DFT results

ScCu2Ga on c-BN(001) was studied in r²SCAN with HSE06 band edges (remark: this method failed its lab check), where its n-type barrier height equals 3.15 eV and its p-type barrier height equals 2.63 eV.